{"formula": "tetragonal Ag2HgSiTe4", "sg": "I-42m, No. 121", "xc": "derived from r2SCAN and from the RPA on formation and cohesion (on r2SCAN's orbitals)", "RPA correction to the DFT formation energy [eV atom⁻¹]": 0.025}
{"formula": "rhombohedral Cr5Al2C3", "sg": "R-3m, No. 166", "xc": "derived from r2SCAN and from the RPA on formation and cohesion (on r2SCAN's orbitals)", "RPA correction to the DFT formation energy [eV atom⁻¹]": -0.025}